Calculated properties

| crystal | space group | case | method | lowest zone-center optical phonon frequency (negative if imaginary) [cm-1] |
|---|---|---|---|---|
| AsGa4NP2 | Cm, No. 8 | biaxial ε_∥ = +2.4%, (001) plane | r²SCAN | 80.99 |